| Crystal | Space group | System | Functional | Volume per atom [Å^3/atom] |
|---|---|---|---|---|
| ordered Cd0.875Hg0.125Te | P3m1, No. 156 | - | r2SCAN meta-GGA | 35 |
| ordered Ta0.5Nb1.5Se | P4mm, No. 99 | +3% isotropic strain within the (001) plane | rVV10 | 21 |